r2SCAN predicts that Mo substituting for Si at the coincidence interface of tetragonal MoSi2(110) with TiN(001) (TiN strained 2.7% and -3.8% to fit a 6:12 surface-cell match at 1.7°, antisite density one per 1.06 nm²) (remark: not checked against measurements; an idealized interface, with no sites tried inside the TiN) has a free-surface segregation energy from a substitutional site in bulk MoSi2 (negative if bound) (antisite atom on the MoSi2 fracture surface) of -2.99 eV.

r2SCAN predicts that S substituting for Si at the coincidence interface of tetragonal MoSi2(110) with bcc Ta(110) (one solute atom per 1.06 nm², matched at 3:7 surface cells, rotated by 24.7°, Ta strained by 1.4% and -3.1%) (remark: not checked against measurements; an idealized interface, with no sites tried inside the Ta; the conductor would break within itself first) has a free-surface segregation energy from a substitutional site in bulk MoSi2 (negative if bound) (solute on the MoSi2 fracture surface) of -2.73 eV.

r2SCAN gives Mo substituting for Si at the coincidence interface of tetragonal MoSi2(110) with N-terminated WC-type TaN(0001) (one antisite atom per 0.71 nm², matched at 4:9 surface cells, rotated by 0.1°, TaN strained by 2.8% and 2.5%) (remark: not checked against measurements; an idealized interface, with no sites tried inside the TaN; the host has moments that may be an artifact; the fracture surfaces are metastable) a free-surface segregation energy from a substitutional site in bulk MoSi2 (negative if bound) (antisite atom on the TaN fracture surface) of -4.14 eV.

r2SCAN predicts that Sb substituting for Si at the coincidence interface of tetragonal MoSi2(110) with Si-terminated 3C-SiC(111) (one solute atom per 0.71 nm², matched at 4:9 surface cells, rotated by 0.1°, SiC strained by -2% and -2.3%) (remark: not checked against measurements; an idealized interface, with no sites tried inside the SiC) has a free-surface segregation energy from a substitutional site in bulk MoSi2 (negative if bound) (solute on the MoSi2 fracture surface) of -2.50 eV.

r2SCAN gives Sb substituting for Si at the coincidence interface of tetragonal MoSi2(110) with β-Si3N4(0001) (areal solute density 1/0.53 nm⁻², commensurate 3:1 surface cells, θ = 29.9°, ε(Si3N4) = 3.1%, 2.8%) (remark: not checked against measurements; an idealized interface, with no sites tried inside the Si3N4; the fracture surfaces are metastable) a free-surface segregation energy from a substitutional site in bulk MoSi2 (negative if bound) (solute on the MoSi2 fracture surface) of -2.39 eV.